Task: estimate the r²SCAN ΔSCF result for the mean line of the regular Zr atoms 3 to 5.5 Å from the metal in the amorphous ZrO2 in a stack of amorphous ZrO2 between TiN(001) electrodes with 5.2 more O per nm² (remark: one small model of the interface; the oxide's binding energies are probably too high).
Answer: Zr 3d chemical shift with respect to ZrF4 vapour (solid's binding energy from the Fermi level, vapour's from the vacuum level) -9.12 eV

Task: estimate the PBEsol ΔSCF on r²SCAN geometries result for a Zr atom (bonded to 6 O at 1.99 to 2.35 Å; 2.9 Å into the orthorhombic Hf0.5Zr0.5O2 from the electrode's outer plane that the polarization points away from) in a stack of TiN(111)/orthorhombic Hf0.5Zr0.5O2/TiN(111) stack with 5.6 additional O atoms per nm² (remark: atoms' shifts narrowly missed their lab check; one small model of the interface; the oxide has a head-to-head domain wall; a final state screened by an electron from the metal, up to 1 eV under the poorly screened one; the oxide's binding energies are probably too high).
Answer: Zr 3d chemical shift with respect to ZrF4 vapour (solid's binding energy from the Fermi level, vapour's from the vacuum level) -8.87 eV